Computed values

We ran RPBE//rev-vdW-DF2 on the reaction cyclo[CH(CH2CH3)CH2CH2CH2CH2CH2]* → cyclo[C(CH2CH3)CH2CH2CH2CH2CH2]* + H* on Ru(10-15) (remark: the reactant is unbound in this method, so this means little) and found that its activation barrier from the adsorbed reactant is 0.97 eV.